Computed values

According to scalar-relativistic PBE0, a neutral Li atom interacting with a neutral Cl atom in vacuum (lowest electronic state found, classical scattering by the repulsive part of the potential, by centre-of-mass energy) (remark: not checked against measurements) has a momentum-transfer cross section (at 100 eV) of 1.49 Å², a momentum-transfer cross section (at 300 eV) of 0.693 Å², a momentum-transfer cross section (at 1000 eV) of 0.260 Å² and a momentum-transfer cross section (at 3000 eV) of 0.0815 Å².
At the ωB97M-V//r2SCAN+rVV10 level, the reaction O-[C4H12NSi]* + Ru(EtCp)2 → O-Ru(EtCp)* + [C4H12NSi]EtCp (Ru(EtCp)2 = bis(ethylcyclopentadienyl)ruthenium) at a full inhibitor layer of bis(dimethylamino)dimethylsilane (bound by SiMe2(NMe2)2 + H* → SiC4H12N* + C2H7N; 2.1 per nm²), less one molecule per cell, on amorphous SiO2 with 4.1 OH per nm² (1.45 nm² cell) (remark: not checked against measurements; a higher saddle may lie on the way; an unconfirmed saddle; one patch of a glass that a learned potential made; the reference layer relaxed to a lower form; the slab has a lower form) shows a transition-state energy (relative to the separated reactants) of 3.02 eV and an activation barrier (from the adsorbed state) of 4.14 eV.
According to r2SCAN+rVV10, a single Cu adatom on chlorinated monoclinic HfO2(-111), with 2.3 terminal Cl and 6.9 bridging Cl per nm² (including any reaction with the surface) (remark: this method missed its lab check; it reacts with the surface, and a lower structure may well be missing) has a binding energy against the free atom (positive if bound) of 2.04 eV.
According to LAK on r2SCAN geometries, an O atom (bonded to 4 In; 2.91 Å from the defect) at an O vacancy (charge +2; the missing O was bonded to 2 In and 2 Zn; nearest metals In at 2.0 Å, Zn at 2.5 Å, In at 2.6 Å, Zn at 3.1 Å and Zn at 3.3 Å) in reduced-density amorphous InGaZnO4 (ρ = 5.53 g cm⁻³) (remark: such values missed their lab check; a learned potential made the glass; includes a lasting rearrangement of the glass) has a quadrupole coupling C_Q of ¹⁷O of 2.61 MHz.
According to transition-state theory on RPBE with r2SCAN+rVV10's prefactor, a single Cu adatom on the Mo_0.75Ti_0.25 top layer of Mo(110) (remark: not checked against measurements; the added element's arrangement is assumed) has a rate per path of hopping in the easiest direction (25 °C) of 1.7e+06 s⁻¹, a rate per path of hopping in the easiest direction (100 °C) of 2.8e+07 s⁻¹, a rate per path of hopping in the easiest direction (250 °C) of 6.8e+08 s⁻¹ and a rate per path of hopping in the easiest direction (400 °C) of 4e+09 s⁻¹.
According to PBE0-D3(BJ)/SMD//B3LYP-D4, the aqueous reaction Si(NH2)2F-NHSiH3 + OH⁻ (Si–N scission, SiN_x cluster model) (4 further explicit waters, etchant at 1 mol/L, associative path) (remark: this method missed its lab check; in ωB97M-V/SMD it lies below a neighboring minimum, so is no barrier from that side) has a Gibbs energy of the third transition state relative to the separated reactants (Si-N breaks and H transfer, 25 °C) of 18.4 kJ/mol.
According to B2GP-PLYP-D3(BJ)//ωB97X-D3(BJ), the gas-phase dissociative ionization e⁻ + BCl3(PH3) → BCl3 + PH3⁺ + 2 e⁻ (remark: not checked against measurements) has a thermochemical threshold energy at 0 K of 9.96 eV.
At the DD-r2SCAN level, Co at a substitutional site in diamond cubic silicon [Fd-3m] (net spin 2 μB at charge -1 and 3 μB at charge -2) shows a mass-weighted displacement ΔQ between the charge states (-1/-2) of 1.60 amu^½ Å and a largest displacement of an atom between the charge states (-1/-2) of 0.09 Å.
According to r2SCAN meta-GGA, Ti segregated at the Σ3 (111)[1-10] symmetric tilt grain boundary in fcc Ir (one solute atom per 0.77 nm²) (remark: not checked against measurements) has a free-surface segregation energy from a substitutional site in bulk Ir (negative if bound) (solute at its most stable site on either fracture surface) of -0.49 eV.
At the r2SCAN meta-GGA level, Cl-doped Rh Σ5 (210)[001] symmetric tilt grain boundary (fcc) (one solute atom per 0.81 nm²) (remark: not checked against measurements; the host has moments that may be an artifact) shows a free-surface segregation energy from a substitutional site in bulk Rh (negative if bound) (solute at its most stable site on either fracture surface) of -5.40 eV.
At the r2SCAN with HSE06 band edges level, W on Ta's site in ferroelectric LiTaO3 [R3c] shows a zero phonon line (hole capture at charge 0) of 4.20 eV, a relaxation energy (hole capture at charge 0) of 1.00 eV, a mean phonon energy (hole capture at charge 0) of 90 meV, a lower bound on the Huang Rhys factor (hole capture at charge 0) of 11.1, a classical barrier to nonradiative capture (hole capture at charge 0) of 2.55 eV and an emission width at 300 K (hole capture at charge 0) of 0.73 eV.
At the r2SCAN+rVV10 level, B2H6 on hydroxylated α-Al2O3(0001) with 15.3 bridging OH per nm² (coverage 0.73 per nm², intact) shows a deformation energy of the surface of 0.02 eV, a deformation energy of the adsorbate of 0.01 eV, an interaction energy of the deformed adsorbate and surface of -0.44 eV and a nonlocal dispersion term of the adsorption energy of -0.19 eV.
According to rev-vdW-DF2//r2SCAN+rVV10, the reaction Hf(OtBu)4 → Hf(OtBu)3* + OtBu* (Hf(OtBu)4 = tetrakis(tert-butoxo)hafnium) at a full inhibitor layer of butylphosphonic acid (bound by BuPO3H2 → PC4H10O3* + ½ H2; 5.4 per nm²), less one molecule per cell, on clean W(110) (1.48 nm² cell) (remark: not checked against measurements; a surface atom is drawn up, over an unknown barrier; from a constrained structure, not a true saddle; the inhibitors move aside, over an unknown barrier; the reference layer relaxed to a lower form) has a transition-state energy (relative to the separated reactants) of 10.12 eV, an activation barrier (from the adsorbed state) of 10.80 eV and a shift of the transition-state energy by the inhibitor (inhibited less uninhibited surface, each at its best site) of 12.36 eV.
At the HSE06-D3(BJ)//r2SCAN+rVV10 level, trichloro(cyclopentadienyl)hafnium adsorbed on amorphous Ta2O5 with 4.7 OH/nm² (1.27 nm² cell) (remark: not checked against measurements; includes a surface proton's move; one patch of a glass that a learned potential made; the slab has a lower form) shows a molecular adsorption energy (negative if bound) of -2.22 eV.
According to DFT-LDA, ZnO, layered hexagonal, buckling suppressed by constraint, Cd dopant on 25% of cation sites (stress-free, one quasi-random Zn36Cd12O48 cell) (remark: not checked against measurements) has an energy relative to the wurtzite phase of 108.9 meV per formula unit.
According to ωB97M-V//ωB97X-D3(BJ), gaseous Zr(OH) (name: hydroxozirconium) has a Zr 5s share of the orbital emptied by vertical ionization of 87 %, a Zr 4d share of the orbital emptied by vertical ionization of 8 %, a share of the orbital emptied by vertical ionization that lies outside the free atoms' occupied shells of 4 % and a root-mean-square radius of the orbital emptied by vertical ionization of 2.1 Å.
At the PBEsol (partly with r2SCAN force constants) + T-matrix and Boltzmann transport level, an interstitial B atom in cubic C (carbon) [Fd-3m] (neutral, 1 unpaired electron, 1e20 defects/cm³) (remark: the same calculation in r2SCAN missed its lab check; leaves out scattering by the defect's spin or reorientation; from a small supercell, whose images affect the defect strongly) shows a mean phonon-defect scattering rate (4 THz) of 0.89 ns⁻¹, a mean phonon-defect scattering rate (6 THz) of 7.8 ns⁻¹, a mean phonon-defect scattering rate (8 THz) of 120 ns⁻¹, a mean phonon-defect scattering rate (12 THz) of 120 ns⁻¹, a mean phonon-defect scattering rate (16 THz) of 160 ns⁻¹ and a mean phonon-defect scattering rate (24 THz) of 110 ns⁻¹.
According to r2SCAN meta-GGA, Al-substituted Ge (Fd-3m, dopant site fraction 3.12%, dopant density 1.4×10²¹ cm⁻³) (periodic array of neutral dopants, at the undoped r2SCAN lattice) has a mean linear lattice strain if the cell were freed of 0.091 % and a linear lattice strain per dopant density of 0.67 Å³.
At the r2SCAN on r2SCAN+rVV10 geometries level, a C atom (in C2H6N; bonded to 3 H and N, and to La of the surface) of the adsorbed product of the step SiMe3(NMe2) → SiMe3* + NMe2* on bare hexagonal La2O3(0001) surface (coverage 0.83 per nm²) (remark: the product may have lower forms) shows a Bader charge of C (ground state) of 0.37 e.
At the RPBE level, P substituting for Al at the RuAl(110)/Ti-terminated TiN(111) coincidence interface (one solute atom per 1.64 nm², matched at 13:21 surface cells, rotated by 11.3°, TiN strained by 1.7% and -1.2%) (remark: not checked against measurements; an idealized interface, with no sites tried inside the TiN) shows a segregation energy from a substitutional site in bulk RuAl (negative if bound) (most stable site) of -0.69 eV.
According to a collision-limit estimate on CCSD(T)//PBE0-D3(BJ) with Lindemann falloff, the gas-phase reaction RuO4 → RuO3 + O (remark: not checked against measurements; the products need a change of spin) has a log10 of an upper bound on the rate constant in s⁻¹ (300 °C, in 100 Pa of N2) of -18.3.
According to PBEsol Born charges, the cell's unreacted Si-H bonds (14, held in place) around the step Cl* + H* → HCl(g) (with both atoms from the first of two neighbouring top atoms that aren't dimerised (SiH-Cl and SiH-H); each site atom also has an outer H) on otherwise H-covered Ge(001)-2×1, with its top layer of Si (2.6 nm² cell) (remark: not checked against measurements; the product may have lower forms; rough, from few k-points) has a summed infrared intensity of their stretches (after the step, field normal to the surface) of 210 km/mol.
According to RPBE ΔSCF on r2SCAN+rVV10 geometries, a C atom (bonded to 3 H and N; one of 3 alike) of intact adsorbed NMe3 on clean Ru(0001) (coverage 0.99 per nm²) (remark: not checked against measurements) has a core-level C 1s binding-energy shift (relative to C bonded to 3 H and N in gaseous NMe3, after adding the adsorbate-free surface's work function) of -0.86 eV.
At the rev-vdW-DF2 level, SiH3SiH2SiH2 adsorbed on the Si-terminated (111) face of C54-type TiSi2 after preadsorption of 8.8 Br atoms per nm² (1.36 nm² cell) (remark: the surface itself rearranges; the layer rearranges into a higher form than its reference, and a lower one may exist; the layer has a lower arrangement that the search missed; the search may have missed a lower arrangement of the layer; may include a further rebuilding of the surface; the layer is metastable) shows a net Bader charge on the adsorbate of 0.22 e, a work function change on adsorption of -0.13 eV and a highest harmonic wavenumber of the adsorbate of 2166 cm-1.
According to r2SCAN+rVV10, a top Al atom (originally bonded to 5 F) carrying 1 CH3 (the surface has 1 F fewer) on fivefold-coordinated site on the α-AlF3 (01-12) surface (1.92 nm² cell) (remark: a state may be metastable) has a Bader charge of the Al atom of 2.59 e, a total Bader charge of the ligands of -0.75 e, an outward displacement of the Al atom of 0.40 Å, a length of the Al atom's shortest bond to the surface of 1.81 Å and a number of the Al atom's remaining bonds to the surface of 5.
According to binary-encounter-Bethe (BEB) theory on Hartree-Fock orbitals with an ωB97M-V threshold, gaseous SbS2 (name: antimony disulfide) (remark: not checked against measurements; its ionization threshold is unsure) has a total electron-impact ionization cross section at 10 eV of 0.182 Å², a total electron-impact ionization cross section at 12 eV of 1.16 Å², a total electron-impact ionization cross section at 15 eV of 3.30 Å², a total electron-impact ionization cross section at 20 eV of 6.27 Å², a total electron-impact ionization cross section at 30 eV of 9.64 Å² and a total electron-impact ionization cross section at 50 eV of 11.6 Å².
According to rev-vdW-DF2, an adlayer of atomic P on Si-terminated CoSi2(111) (1.12 nm² cell) has a work function (0.9 per nm²) of 5.17 eV, a mean Bader charge per adsorbate (0.9 per nm²) of -0.64 e, a work function (2.7 per nm²) of 5.08 eV, a mean Bader charge per adsorbate (2.7 per nm²) of -0.22 e, a work function (5.4 per nm²) of 5.33 eV and a mean Bader charge per adsorbate (5.4 per nm²) of -0.51 e.
At the PBEsol on rescaled r2SCAN geometries level, a suspended 0.98 nm diameter [111]-oriented nanowire of cubic Ag (elemental silver) [Fm-3m] (31 atoms per repeat, 300 K, current along the wire) (remark: not checked against measurements) shows a ballistic conductance (Fermi level shifted by -0.2 eV) of 3.51 G₀, a ballistic conductance (Fermi level shifted by -0.1 eV) of 6.01 G₀, a ballistic conductance (Fermi level shifted by +0.1 eV) of 5.05 G₀ and a ballistic conductance (Fermi level shifted by +0.2 eV) of 5.65 G₀.
At the binary-encounter-Bethe (BEB) theory on Hartree-Fock orbitals with an ωB97M-V threshold level, gaseous Ta(NtBu)(NMe2) (name: (tert-butylimido)(dimethylamido)tantalum) (remark: not checked against measurements; Hartree-Fock's electronic state may differ from DFT's) shows a peak total electron-impact ionization cross section of 26.0 Å² and an electron energy at the peak of the ionization cross section of 71 eV.
According to scalar-relativistic ωB97M-V, an isolated pair of neutral Ru and Pd atoms (lowest electronic state found, relative to the separate atoms) (remark: not checked against measurements) has an interaction energy (0.8 Å apart) of 554.5 eV, an interaction energy (0.9 Å apart) of 325.7 eV, an interaction energy (1 Å apart) of 196.5 eV, an interaction energy (1.1 Å apart) of 120.7 eV, an interaction energy (1.2 Å apart) of 75.06 eV and an interaction energy (1.3 Å apart) of 46.96 eV.
At the DD-r2SCAN level, Re incorporated on the Zr sublattice in monoclinic zirconium dioxide (net spin 1 μB at charge +2 and 2 μB at charge +1) (remark: such barriers missed their lab check, and real ones can be far lower) shows a classical capture barrier from the configuration-coordinate curves (electron capture at charge +2) of 1.82 eV and a Marcus capture barrier (electron capture at charge +2) of 1.89 eV.
At the ωB97M-V//ωB97X-D3(BJ) level, gaseous Ge(vinyl)4 (name: tetravinylgermane) shows a change in the cation's energy on relaxing from the neutral's geometry (the cation is rearranged) of -1.55 eV.